Simulation summary

## CdHgBr4, sheet
DFT-PBEsol results
ionization potential: 6.94 eV

## Hf3O8Zr in Amm2, #38, -2.4% uniaxial deformation along [010]
DFT-PBE results
hole conductivity effective mass (directional harmonic mean): 1.157 mₑ